compound & space group & case & method & calculated E_gap [eV] \\
\hline
Au2WS4 & P-42m & -1.5% uniaxial strain along [110] & DFT (r2SCAN) & 0.83 \\
TiMoGe & P6̄2m, #189 & - & DFT (LDA) & 0.00 \\